Computed values

## CsBiBr$_4$ [P2$_1$/c]
r2SCAN+rVV10 results
E$_{form}$: -1.25 eV/atom

## Li$_2$NiP$_2$S$_6$ [P312]
r2SCAN meta-GGA results
E$_{form}$: -0.74 eV/atom

## MgNbO$_3$F [C2/m]
r2SCAN meta-GGA results
E$_{form}$: -3.15 eV/atom

## PaGeO$_4$Br [C2/m]
r2SCAN meta-GGA results
E$_{form}$: -2.58 eV/atom

## Ru(CO)6(BF4)2 [I4/m]
r2SCAN+rVV10 results
E$_{form}$: -1.76 eV/atom

## La$_3$Co$_4$Al$_2$ [C2/m]
r2SCAN meta-GGA results
E$_{form}$: -0.17 eV/atom

## Hf2MoFe5B2 [P4/mbm]
r2SCAN meta-GGA results
E$_{form}$: -0.22 eV/atom

## Rb$_2$GeCl$_5$F [I4mm]
r2SCAN+rVV10 results
E$_{form}$: -1.91 eV/atom

## Ba$_2$LaNpO$_6$ [P2$_1$/c]
r2SCAN+U results
E$_{form}$: -3.41 eV/atom

## BiCrSe$_2$ [P2$_1$/m]
r2SCAN+rVV10 results
E$_{form}$: -0.60 eV/atom

## AgCrSe$_2$ [R$\bar{3}$m]
r2SCAN meta-GGA results
E$_{form}$: -0.57 eV/atom

## Ba$_6$BiP$_2$I$_3$ [C2/m]
r2SCAN+rVV10 results
E$_{form}$: -1.66 eV/atom

## NiCu [Cmmm]
r2SCAN meta-GGA results
E$_{form}$: 0.09 eV/atom

## CrB-type MnB
r2SCAN meta-GGA results
E$_{form}$: -0.46 eV/atom
measured: MnB (Pnma): formation enthalpy = -75.3 kJ/mol (298 K)

## CeCoAl4 [Pmma]
r2SCAN meta-GGA results
E$_{form}$: -0.49 eV/atom

## Ba$_3$Au$_2$Sn$_4$ [C2/m]
r2SCAN meta-GGA results
E$_{form}$: -0.77 eV/atom